At the MACE-MPA-0 (machine-learned potential) level, AlZrSr2O6 (space group Fm-3m) shows a polycrystalline longitudinal sound velocity of 6.867 km/s, a transverse sound velocity vt of the polycrystalline aggregate of 3.702 km/s and a Debye temperature from elastic constants of 524.6 K.
At the GFN1-xTB (tight binding) level, Ir7Rh (space group Fm-3m) shows a polycrystalline longitudinal sound velocity of 4.215 km/s, a transverse sound velocity vt of the polycrystalline aggregate of 2.323 km/s and a Debye temperature from elastic constants of 312.1 K.
According to PET-OMAD-S (machine-learned potential), half-Heusler BiNiSc has a polycrystalline longitudinal sound velocity of 4.376 km/s, a transverse sound velocity vt of the polycrystalline aggregate of 2.548 km/s and a Debye temperature from elastic constants of 312.6 K.
At the GGA-PBEsol level, Mg2GeSe4 (space group Fd-3m) shows a polycrystalline longitudinal sound velocity of 4.421 km/s, a transverse sound velocity vt of the polycrystalline aggregate of 2.209 km/s and a Debye temperature from elastic constants of 260.1 K.
At the PET-OMAD-S (machine-learned potential) level, MoWTa2 (space group F-43m) shows a polycrystalline longitudinal sound velocity of 4.418 km/s, a transverse sound velocity vt of the polycrystalline aggregate of 2.024 km/s and a Debye temperature from elastic constants of 267.2 K.
According to GGA-PBEsol, GaAl2Zr6N3 (space group C2/m) has a polycrystalline longitudinal sound velocity of 6.492 km/s, a transverse sound velocity vt of the polycrystalline aggregate of 3.690 km/s and a Debye temperature from elastic constants of 485.0 K.
According to GGA-PBEsol, HfZr2TiN2 (space group Pm) has a polycrystalline longitudinal sound velocity of 6.351 km/s, a transverse sound velocity vt of the polycrystalline aggregate of 3.518 km/s and a Debye temperature from elastic constants of 476.9 K.
At the MACE-MPA-0 (machine-learned potential) level, AuCu4Hf (space group F-43m) shows a polycrystalline longitudinal sound velocity of 4.364 km/s, a transverse sound velocity vt of the polycrystalline aggregate of 2.274 km/s and a Debye temperature from elastic constants of 314.7 K.